With r2SCAN, we obtain for Ti2NbMoN4 (P-6m2) an intrinsic resistivity at 300 K of 74.2 micro-ohm cm. With MACE-MPA-0 (machine-learned potential), we obtain for rhombohedral Mg₂Zr₃ (R3̄m) a Voigt–Reuss–Hill shear modulus of 25.96 GPa, a Hill-averaged Young's modulus of 69.45 GPa, a second-order elastic constant C11 of 112.4 GPa, a second-order elastic constant C12 of 46.67 GPa, a second-order elastic constant C13 of 41.92 GPa and a second-order elastic constant C33 of 161.5 GPa. Calculations on tetragonal NO₂SrTa (P4mm) with PBEsol yield an effective mass of electrons of 0.46 m_0. Calculations on HfThCl8 (I-4m2) (+0.5% biaxial strain in the (110) plane) with PBEsol yield a softest optical mode frequency at q = 0 (negative if unstable) of 32.25 cm⁻¹, a one-third of the trace of the high-frequency dielectric tensor of 4.217 and a mean long-wavelength refractive index of 2.054. Calculations on B2NSb (I-42d) with r2SCAN yield a formation energy from the elements of 0.39 eV/atom. Calculations on AgBiOSe (P4/nmm) with r2SCAN+D3(BJ) yield a softest optical mode frequency at q = 0 (negative if unstable) of 35.03 cm⁻¹. Calculations on tetragonal CoZr₂ (I4/mmm) with r2SCAN yield a N(E) within ~0.2 eV of EF of 0.724 states/eV per atom, a ⟨vF⟩ of 3.608 10⁵ m/s, a degree of spin polarisation around EF of -16.22 % and a maximum local spin moment of 1.574 μB. With HSE12s, we obtain for monoclinic N₆Zn (P2₁/c) a calculated lowest direct bandgap of 5.477 eV.